{"formula": "amorphous In-Ga-Zn oxide (In:Ga:Zn = 5:1:6)", "case": "O atom (bonded to 1 In, 1 Ga and 2 Zn; to 1 In, 1 Ga and 1 Zn without the defect; 2.16 Å from the defect) at an O vacancy (charge +2; the missing O was bonded to 4 Zn; nearest metals Zn at 2.0 Å, Zn at 2.1 Å, Zn at 2.1 Å, Zn at 2.3 Å and Ga at 3.3 Å)", "xc": "HSE06 on r2SCAN geometries", "remark": "such values missed their lab check; a learned potential made the glass", "oxygen-17 quadrupolar coupling C_Q [MHz]": 3.99}
{"formula": "B2H6 adsorbed on α-cristobalite SiO2(101) with 4.9 F per nm²", "case": "molecularly adsorbed at 0.61 per nm²", "xc": "rev-vdW-DF2//r2SCAN+rVV10", "remark": "not checked against measurements", "E_ads (negative for stable adsorption) [eV]": -0.22}
{"formula": "clean InP(111)A-2×2", "case": "neutral Zn atom on In's site, 1.80 nm² cell", "xc": "r2SCAN+rVV10", "remark": "a carrier lies partly on the slab's underside", "net Bader charge on the Zn atom in the outermost atomic layer [e]": 0.60, "Zn Bader charge, third atomic layer [e]": 0.66, "Bader charge of Zn in layer 5 [e]": 0.69}
{"formula": "alpha-aluminum oxide", "case": "Hf-N pair (Hf_{Al}–N_{O}), charge +1, spin 1/2, about C1 symmetry, nucleus: O with 4 Al at 1.87 to 2.01 Å, 2.73 Å from the atom with the most spin", "xc": "HSE06", "p-orbital spin population in the atom's PAW sphere [electrons]": 0.015}